Computed values

Q: What does r2SCAN+rVV10 give for Mg$_{4}$Te$_{3}$Se (space group P$\bar{4}$m2, No. 115)?
A: The D$_{calc}$ is 3.69 g cm⁻³, the decomposition energy ΔE$_{d}$ (compound minus competing phases) is 18 meV atom⁻¹ and the cohesive energy is 3.30 eV per atom.

Q: What does r2SCAN meta-GGA give for ZnFeTi$_{4}$ (space group P4/mmm, No. 123)?
A: The enthalpy of formation is -0.15 eV per atom.

Q: What does Boltzmann equation in r2SCAN+rVV10, with Si's mass set to 72.6 give for Ga$_{4}$SiSb$_{2}$Te (space group I$\bar{4}$2m, No. 121) (temperature: 300, mass of: Si, mass: 72.6)?
A: The r2SCAN Boltzmann-transport lattice thermal conductivity κ$_{lat}$ at 300 K, averaged over x, y and z, with the mass of one element artificially changed is 13.10 W/m-K, the maximum directional κ$_{L}$ at 300 K from the r2SCAN phonon Boltzmann transport equation with one element's mass modified is 13.42 W/m-K, the smallest principal component of the lattice thermal conductivity tensor at 300 K from the Boltzmann transport equation with r²SCAN and a modified mass for one element is 12.46 W/m-K, the r2SCAN-BTE phonon thermal conductivity anisotropy factor (highest/lowest direction) at 300 K after changing the atomic mass of one element is 1.08, the direction-averaged κ$_{L}$ at 300 K without isotope scattering (r2SCAN phonon BTE, modified atomic mass for one element) is 13.33 W/m-K and the average phonon linewidth-to-frequency ratio at 300 K from the r2SCAN Boltzmann transport equation with the mass of one element modified is 0.75 %.

Q: What does r2SCAN meta-GGA give for Nb3GaSi (space group Cmmm)?
A: The ρ$_{ph}$(300 K) along the most conductive axis is 32.12 μΩ·cm.

Task: estimate the HSE06 hybrid DFT result for Cu3AsS4 (space group P-43m).
Answer: net magnetic moment μ 0.00 μB/atom

Task: estimate the r2SCAN+DMFT at 600 K with a fixed double counting result for Mn13Fe2 (space group P-1).
Answer: relative resistivity variation (assumed scattering rate 1/τ → 0.1/τ) 4 %, S²σ (paramagnetic, DMFT, T = 600 K) 0.1 μW/(cm K²) and paramagnetic DMFT electronic thermal conductivity at 600 K 12.2 W/m-K

Task: estimate the r2SCAN meta-GGA result for Zn$_{3}$MgO$_{4}$ (space group Cm, No. 8).
Answer: κ$_{ph}$,a (300 K, r2SCAN BTE) 26.72 W/m-K, κ$_{L}$ along b at 300 K (r2SCAN, phonon BTE) 32.00 W/m-K, κ$_{ph}$ ∥ c (300 K, BTE, r2SCAN) 26.51 W/m-K, phonon mean-free-path at a normalised accumulated thermal conductivity of 0.5 at 300 K (Peierls–Boltzmann equation, r²SCAN) 118.9 nm, mean κ$_{lat}$ at 300 K with no phonon–isotope scattering (r2SCAN phonon BTE) 30.61 W/m-K and four-phonon scattering rate of heat-carrying phonons normalized to their total rate at 300 K (Boltzmann equation, r2SCAN functional) 8.1 %

Q: What does r2SCAN meta-GGA give for manganese titanate-I?
A: The D$_{calc}$ is 4.66 g cm⁻³, the decomposition energy ΔE$_{d}$ (compound minus competing phases) is -34 meV atom⁻¹ and the cohesive energy is 6.11 eV per atom.
Experimentally, it has a density of 4.604 g/cm³ (X-ray density).

Task: estimate the r2SCAN meta-GGA result for B19 RhMo.
Answer: K$_{0}$ 287 GPa

Task: estimate the HSE06 hybrid DFT result for CuGa5Te8 (space group P-42m).
Answer: calculated bandgap energy 1.00 eV

Task: estimate the r2SCAN, quasi-harmonic to first order result for ErSiO (space group R-3m).
Answer: r²SCAN linear thermal expansion coefficient α$_{c}$ at 300 K 10.3 10⁻⁶/K

Task: estimate the r2SCAN meta-GGA result for full-Heusler TiFe$_{2}$Si.
Answer: proportion of the positive part of the thermal expansion coefficient α at 300 K cancelled by phonons with Grüneisen parameter γ < 0, from the r2SCAN functional 0.00 % and α$_{V}$/3 at 300 K (r2SCAN, full QHA) 6.7 10⁻⁶/K

Task: estimate the r2SCAN meta-GGA result for Zr$_{4}$HfN$_{4}$ (space group I4/m, No. 87).
Answer: enthalpy of formation -1.74 eV per atom

Task: estimate the r2SCAN meta-GGA result for Ti$_{4}$MgN$_{2}$ (space group Cmcm, No. 63).
Answer: K$_{0}$ 154 GPa

Q: What does r2SCAN meta-GGA give for the Ge$_{2}$N$_{3}$H (010) surface (space group Cmc2$_{1}$, No. 36)?
A: The surface formation energy is 1.51 J/m^2.

Q: What does r2SCAN meta-GGA give for In$_{3}$CuSe$_{5}$ (space group P1, No. 1)?
A: The κ$_{ph}$,a (300 K, r2SCAN BTE) is 2.91 W/m-K, the κ$_{L}$ along b at 300 K (r2SCAN, phonon BTE) is 3.20 W/m-K, the κ$_{ph}$ ∥ c (300 K, BTE, r2SCAN) is 3.43 W/m-K, the phonon mean-free-path at a normalised accumulated thermal conductivity of 0.5 at 300 K (Peierls–Boltzmann equation, r²SCAN) is 84.3 nm, the mean κ$_{lat}$ at 300 K with no phonon–isotope scattering (r2SCAN phonon BTE) is 3.13 W/m-K and the four-phonon scattering rate of heat-carrying phonons normalized to their total rate at 300 K (Boltzmann equation, r2SCAN functional) is 13.0 %.